Simulation summary

PET-OMat-S (machine-learned potential) gives a neutral lanthanum-site vacancy (V_{La}) (next to 3 Bi and 3 Te) in Bi3La8SnTe4 (space group R-3m) (32-atom cell, μ_i = μ_i(pure element)) a formation energy of 2.54 eV.
DFT-HSE06 predicts that substitutional manganese on the copper site (Mn_{Cu}) (site 2 of 4) in Cu3GaIn2Se6 (space group C2) (1/6 substitution) (remark: doubtful: the moment doesn't fit the electron count, so bands are partly filled on this k-mesh) has a calculated widest gap near the Fermi level of 0.762 eV, a calculated gap between filled and empty levels of 0.000 eV, a net spin moment of the cell of 4.5 μB and a largest spin moment on one atom of 4.409 μB.
DFT-HSE06 predicts that a neutral O interstitial in Rb4CuSi2O7 (space group P-1) (28-atom cell, from the pure elements) has a formation energy of 0.97 eV.
DFT-r2SCAN gives neutral antisite molybdenum on the niobium sublattice (Mo_{Nb}) in MoN3NbZr (space group P-3m1) (48-atom cell, μ_i = μ_i(pure element)) a formation energy of 1.88 eV.
r2SCAN+D3(BJ)-ATM predicts that Ge substituting for In (site 2 of 4) in HgIn4P4S (space group R3m) (1 in 16) has a substitution energy of 1.44 eV.
DFT-PBEsol gives Ge substituting for Al in La2FeAlO6 (space group C2/m) (1 in 4) (remark: not the ground state) a net spin moment of the cell of 19 μB and a largest spin moment on one atom of 3.768 μB.
DFT-PBEsol predicts that a neutral Ag-on-Ce antisite in CeAgAs2 (space group P4/nmm) (32-atom cell) has a mean outward shift of the defect site's first shell of neighbours of 0.008 Å and a largest shift of a host atom of 0.063 Å.
DFT-r2SCAN gives a (001)-oriented BN2Sc surface (space group C2/m) (thickness t = 4.9 Å) a mean distance to the nearest neighbour of 1.656 Å, a distance between the film's outermost nuclei of 2.867 Å and a shortest distance between two atoms of 1.427 Å.
DFT-HSE06 predicts that a neutral gallium-site vacancy (V_{Ga}) (next to 2 Ca, 8 Ga and 2 Ni) in CaGa4Ni (space group Pmma) (simulation box of 24 atoms) has a density of states within about 0.4 eV of the Fermi level of 0.203 states/eV per atom.
mBEEF predicts that a (100)-oriented CGaTi3 surface (space group P4/mbm) (thickness t = 11.6 Å) has a density of states within about 0.2 eV of the Fermi level of 0.807 states/eV per atom.
DFT-HSE06 predicts that a neutral S vacancy (site 1 of 5) in MgHg2Zn2S5 (space group R3m) (30-atom cell) has a calculated widest gap near the Fermi level of 1.205 eV and a calculated gap between filled and empty levels of 1.205 eV.
HISS gives Ba5Bi2O2 (space group C2/m) (remark: doubtful) a hole mass (harmonic mean over directions) of 1.280 m_e.